DFT results

According to r2SCAN meta-GGA, O vacancy with added S near the amorphous Al2O3/amorphous InGaZnO4 interface (5.1 Å into the amorphous Al2O3 from interface 1) (remark: one site in one model; one charge is only metastable; the glass itself may hold the carrier; the passivant doesn't stay bonded at the defect; the defect moves or rebonds away from this site; includes a wider rearrangement of the stack; the same calculation in HSE06 missed its lab check) has a thermodynamic transition level ε(+5/+4) relative to the valence band maximum of amorphous InGaZnO4 of -0.48 eV.

At the HISS level, a near-interface O vacancy with 2 N substituted for 2 O beside it, for amorphous SiO2 on amorphous InGaZnO4 (1.6 Å into the amorphous SiO2 from interface 1) (remark: one site in one model; a metastable level in HSE06; includes a wider rearrangement of the stack; the same calculation in HSE06 missed its lab check) shows a thermodynamic transition level ε(+3/+2) relative to the valence band maximum of amorphous InGaZnO4 of 2.76 eV and a thermodynamic transition level ε(+2/+1) relative to the valence band maximum of amorphous InGaZnO4 of 1.96 eV.

According to TASK, In replacing Hf near the interface of an amorphous HfO2 layer on amorphous InGaZnO4 (0.4 Å into the amorphous HfO2 from interface 1, at a site bonded to 6 O) (remark: one site in one model; includes a wider rearrangement of the stack; involves a charge at which the stack's own anions bond to each other; not converged with the cell's size; the same calculation in HSE06 missed its lab check) has a thermodynamic transition level ε(+1/-1) relative to the valence band maximum of amorphous InGaZnO4 of 0.72 eV.